DFT results

ferroelectric LN in #161, Ba-on-Li substitution by r²SCAN (remark: this charge state isn't settled) => distance from the Ba atom to its nearest neighbour, O (charge 0) 2.37 Å, displacement of the Ba atom from the lattice site (charge 0) 0.55 Å
activated complex for nitrogen diffusion into the (110) face of IrAl terminated by aluminum and iridium, 5.9 nitrogen adatoms per square nanometer (3 per cell), all left on the surface but the most weakly bound, which is between its best surface site and its best buried site no deeper than 2.15 Å by rev-vdW-DF2 (remark: the layer reconstructs the surface, and other reconstructions may be lower; the saddle leads to a state with another adatom moved) => largest displacement of a host atom (in the cell, from all its N atoms together) 1.08 Å, strain energy of the host lattice (in the cell, from all its N atoms together) 2.44 eV
amorphous In-Ga-Zn oxide (In:Ga:Zn = 2:3:1), O atom (bonded to 4 In at 2.17 to 2.23 Å), defect-free, quenched sample 7 by LAK on r2SCAN geometries (remark: such values missed their lab check; a learned potential made the glass) => quadrupole coupling C_Q of ¹⁷O 1.06 MHz
intermediate that forms when the F⁻ ion cleaves the Si–O bond of an aqueous Si(OH)2F-OSiH3 cluster representing SiO2, no further explicit waters, etchant at 1 mol/L, associative path; at this point: adduct by B3LYP-D4/C-PCM => Si-O distance (bond to the leaving group) 1.674 Å